First-principles data

crystal & space group & theory & states at the Fermi level [per eV per atom] \\
\hline
BaMg2Ru2O7 & I4/mmm & r2SCAN meta-GGA & 0.15 \\